Calculated properties

Calculations on a neutral monovacancy (site 4 of 4) in M-carbon (C) (32-atom supercell, referenced to the pure elements) with SCC-DFTB (tight binding) yield an E<sub>f</sub> of 7.01 eV.

Calculations on the (11-20) surface of CdInSbS (space group R3m) (11.0 Å film) with HSEsol (remark: doubtful: it includes the strain energy of another functional's geometry) yield a γ<sub>surf</sub> of 0.34 J/m^2.

With r²SCAN, we obtain for a neutral H interstitial in Sc2Pd2Ge3 (space group P21/m) (28-atom cell) a largest displacement magnitude among host-lattice atoms of 0.238 angstrom.

Calculations on cubic vanadium chromium iron silicide (VCrFeSi) (space group F-43m, cubic) with r²SCAN (remark: doubtful; without LO-TO splitting) yield a highest phonon wavenumber at q = 0 (without LO–TO splitting) of 373 1/cm.

Calculations on the (111) face of cubic MoZn<sub>3</sub> intermetallic (space group Pm-3m, cubic) (film thickness 6.6 Å) with HSE06 yield a calculated E<sub>gap</sub> of 0.00 eV.

With PBEsol, we obtain for the (110) face of tetragonal Hf<sub>3</sub>TaRh<sub>2</sub> intermetallic (space group P4/mmm, tetragonal) (film thickness 6.9 Å) a γ<sub>surf</sub> of 2.14 J/m^2.

With PBEsol, we obtain for monoclinic tantalum platinum germanide (TaPtGe) (space group P2<sub>1</sub>/m, monoclinic) a bulk modulus of 200 GPa.

With r²SCAN, we obtain for a neutral Sc vacancy in BaSc2HfO6 (space group Pmc21) (40-atom cell, from the pure elements) an E<sub>f</sub> of 12.86 eV.